Crystal & Space group & Theory & Volume-normalized absorption cross section of a small nanosphere in water (400–700 nm) [μm²/μm³] & Volume-normalized absorption cross section of a small nanosphere in water (700–1350 nm) [μm²/μm³] \\
\hline
GeInSr & C2/m, #12 & DFT (r2SCAN) & 10 & 3.4 \\
Ag2AuSb & I4/mmm & DFT (r2SCAN) & 19 & 2.9 \\